Calculated properties

RPBE//r2SCAN+rVV10 run on m-HfO2(001), clean surface, etch step *Hf + *OH + HF(g) → *Hf-F + H2O(g) (HF turning OH into H2O; once the site has reacted with 1 HF), 1.06 nm² cell (remark: not checked against measurements; a better way to the gas may need less; the surface is metastable, as it has a lower form) finished: E_des of the gaseous product = 1.05 eV
PBEsol ΔSCF on r2SCAN+rVV10 geometries run on 0.25 ML O(hcp)/Ru(0001)-(2×2), Mo atom (in ClMoO2; bonded to 2 O and Cl, and to O of the surface) of the adsorbed product of the step MoO2Cl2 → MoO2Cl* + Cl*, coverage 0.99 per nm² (remark: not checked against measurements; the product may have lower forms; less sure for a transition metal in a compound) finished: Mo 3d5/2 CLS (reference: Mo bonded to 2 O and 2 Cl in MoO2Cl2 gas, adsorbate-free surface WF added) = -4.09 eV
HISS run on N_O in low-density a-InGaZnO4 (5.53 g/cm³), at an O site originally bonded to Ga at 1.88 Å, Zn at 1.99 Å, Ga at 2.02 Å, In at 2.31 Å, Fermi level at the conduction band minimum, against ½N2 and ½O2 (remark: a learned potential made the glass; not checked against measurements, and a related check on crystals missed; a single hole may be bound too weakly; one site in one model) finished: ΔEf (charge 0) = 5.04 eV
rev-vdW-DF2 run on 2×1-reconstructed (100) face of germanium with each row consisting of identically oriented OH–Ge–Ge–H dimers, band of the symmetric C-H stretch of CH2 bonded to C and N (2 modes per cell) at the reacting site after the step O-H* + Hf(NEtMe)4 → O-Hf(NEtMe)3* + HNEtMe, 1.3 nm² cell (remark: the product may have lower forms) finished: intensity-weighted mean harmonic frequency = 2837 cm⁻¹
transition-state theory on HSE06-D3(BJ)//r2SCAN+rVV10 run on a-SiO2 with a surface OH coverage of 4.1 per nm², reaction O-H* + HfCpCl3 → O-HfCl3* + CpH (HfCpCl3 = trichloro(cyclopentadienyl)hafnium) at a full inhibitor layer of (dimethylamino)trimethylsilane (bound by SiMe3(NMe2) + H* → SiC3H9* + C2H7N; 2.8 per nm²), less one molecule per cell,, 1.45 nm² cell, gas at 10 Pa (remark: not checked against measurements; one patch of a glass that a learned potential made; the slab has a lower form; with estimated vibrations) finished: log10(net TOF / s⁻¹) at 150 °C, without competing reactions = -11.1, log10(net TOF / s⁻¹) at 250 °C, without competing reactions = -9.4, log10(net TOF / s⁻¹) at 350 °C, without competing reactions = -8.3
a collision-limit estimate on ωB97M(2)//PBE0-D3(BJ) run on gas-phase reaction Bi(OMe)3 → Bi(OMe)2 + OMe (remark: not checked against measurements) finished: upper-limit estimate of log10(k∞ / s⁻¹) at T = 200 °C = -11.2, upper-limit estimate of log10(k∞ / s⁻¹) at T = 300 °C = -5.9, upper-limit estimate of log10(k∞ / s⁻¹) at T = 400 °C = -2.2
PBEsol + Boltzmann transport with a constant mean free path run on LiRuGa2 [Fm-3m], r2SCAN structure (remark: not checked against measurements) finished: three-axis-averaged transverse orbital Δρ/ρ(0) at Bℓ = 100 T nm (ℓ the mean free path) = 0.41 %, three-axis-averaged transverse orbital Δρ/ρ(0) at Bℓ = 1000 T nm (ℓ the mean free path) = 17 %, orbital Δρ/ρ (B ∥ I, three-axis average, Bℓ = 100 T nm) = 0.21 %, orbital Δρ/ρ (B ∥ I, three-axis average, Bℓ = 1000 T nm) = 7.4 %
scalar-relativistic r2SCAN run on free pair of neutral neon and sulfur atoms, lowest electronic state found, spin-unrestricted finished: net number of unpaired electrons at 1.5 Å = 0.00, net number of unpaired electrons at 1.6 Å = 0.00, net number of unpaired electrons at 1.8 Å = 2, net number of unpaired electrons at 2 Å = 2, net number of unpaired electrons at 2.2 Å = 2, net number of unpaired electrons at 2.4 Å = 2